Computed values

- tetragonal HfZrGe2As2 [P4mm, No. 99], Sb at the As position (5-fold site), site fraction 1/8: r²SCAN a 3.690 Å, lattice parameter c 8.372 Å, average distance from the impurity site to the 5 nearest atoms 2.888 Å, ΔV/V (per-atom volumes) 1.625 %
- Hf3ZrTiSe10, 2D sheet: r²SCAN a 3.747 Å, b 16.31 Å, z_max − z_min of the atomic positions 3.170 Å